Computed values

* NiCo16FeS16 (space group #123): r2SCAN occupation n_3d per Ni atom 8.7, occupied Ni 3d band center relative to the Fermi level -2.42 eV, occupation n_3d per Co atom 7.9, occupied Co 3d band center relative to the Fermi level -2.15 eV, occupation n_3d per Fe atom 6.9, occupied Fe 3d band center relative to the Fermi level -1.61 eV
* Hf2Zr2C3 (space group #12): r2SCAN reflectance at a wavelength of 450 nm 40 %, reflectance at a wavelength of 550 nm 42 %, reflectance at a wavelength of 633 nm 40 %, reflectance at a wavelength of 650 nm 40 %
* Ba3Si2N4 (space group #74): r2SCAN occupation n_5p per Ba atom 5.9, occupied Ba 5p band center relative to the Fermi level -14.06 eV, occupation n_3p per Si atom 1.1, occupied Si 3p band center relative to the Fermi level -5.92 eV, occupation n_2p per N atom 4.6, occupied N 2p band center relative to the Fermi level -4.16 eV
* CsSr(CO3)2 (space group #15): r2SCAN average QTAIM charge of Cs 0.91 e, average QTAIM charge of Sr 1.72 e, average QTAIM charge of C 2.39 e, average QTAIM charge of O -1.23 e
* Sr2Bi4Ti5O18 (space group #1): r2SCAN conduction-band effective mass at 3° to the b direction 0.76 m₀, electron mass 3° off the a-axis 0.80 m₀
* Sc6AgAl5 (space group #65): r2SCAN interband contribution to ε2 at 0.5 eV 20, interband contribution to ε2 at 0.75 eV 16, interband contribution to ε2 at 1 eV 19, interband contribution to ε2 at 1.25 eV 27, interband contribution to ε2 at 1.5 eV 31, interband contribution to ε2 at 2 eV 24
* Fr3AlH6 (space group #225): r2SCAN shifted to the HSE06 gap threshold energy for direct absorption of 10 per micrometer 4.41 eV, direct absorption coefficient at 589 nm 0.00 per μm, photovoltaic efficiency limit of a 0.5 μm film from direct optical transitions 0.2 %
* LaAuSe2 (space group Pbcm): r2SCAN+rVV10 shifted to the HSE06 gap n(0) 3.10, high-frequency relative permittivity 9.62, refractive index at a wavelength of 589 nm 3.70, birefringence Δn at long wavelengths 0.242, Δn(589 nm) 0.555, threshold energy for direct absorption of 1 per micrometer 1.99 eV
* CaAuF6 (space group #2): r2SCAN separation of the two highest valence bands in the VBM spin channel 1.03 eV
* MgAu4Zn2Sn (space group #166): r2SCAN ωp 7.66 eV, root-mean-square Fermi velocity 11.6 ×10⁵ m/s, ρ0 × λ 9.98 ×10⁻¹⁶ Ω m², minimum plasma frequency 7.53 eV, largest principal value of ωp 7.90 eV, ρλ along the most favorable axis 9.27 ×10⁻¹⁶ Ω m²
* Li2Ba3V2O7Cl4 (space group #12): r2SCAN shear modulus μ 22.7 GPa, E-modulus 59.2 GPa, Poisson coefficient 0.30, ρ_calc 3.87 g cm⁻³, inverse volume compressibility 49.8 GPa, universal anisotropy index A^U 0.67
* CaMgRhGe2 (space group #119): r2SCAN occupation n_4d per Rh atom 8.6, occupied Rh 4d band center relative to the Fermi level -2.27 eV, occupation n_4s per Ge atom 1.5, occupied Ge 4s band center relative to the Fermi level -8.86 eV, occupation n_4p per Ge atom 3.5, occupied Ge 4p band center relative to the Fermi level -2.78 eV
* CaNiRuB2 (space group #119): r2SCAN bulk modulus 98 GPa
* Y4GaSn3 (space group #25): r2SCAN occupation n_5s per Sn atom 1.3, occupied Sn 5s band center relative to the Fermi level -7.72 eV, occupation n_5p per Sn atom 3.0, occupied Sn 5p band center relative to the Fermi level -2.50 eV
* Au2SbF8 (space group #12): r2SCAN+rVV10 wavelength of the reflectance dip 570 nm, dip reflectivity R_dip 6 %
* HgIn2PaI6 (space group #146): r2SCAN+rVV10 depth of the other spin channel's band edge below the valence band maximum 0.30 eV, conduction band edge splitting ΔEc between spin channels 0.53 eV